{"formula": "β-Ga2O3", "sg": "C2/m", "case": "Ti on Ga's site next to Zn on Ga's site, charge +1, spin 1/2, on the Ga site with 4 O at a mean 1.84 Å and the Ga site with 6 O at a mean 2.00 Å, about C1 symmetry, nucleus: Zn with 4 O at 1.90 to 1.99 Å, part of the defect, 1.99 Å from the atom with the most spin", "xc": "PBEsol on HSE06 geometries", "quadrupole coupling constant of ⁶⁷Zn [MHz]": 18.8, "Voronoi spin population of the atom [electrons]": 0.012}
{"formula": "ZnO", "case": "Ir-for-Zn substitution, charge +1, spin 1, about Cs symmetry, nucleus: Zn with 4 O at 1.96 to 1.97 Å, 3.43 Å from the atom with the most spin, mean of 2 alike", "xc": "HSE06", "quadrupole coupling constant of ⁶⁷Zn [MHz]": 3.81, "electric field gradient asymmetry parameter": 0.03, "Voronoi spin population of the atom [electrons]": 0.007, "PAW-sphere s spin population of the atom [electrons]": 0.001, "p-orbital spin population in the atom's PAW sphere [electrons]": 0.001, "d-orbital spin population in the atom's PAW sphere [electrons]": 0.004}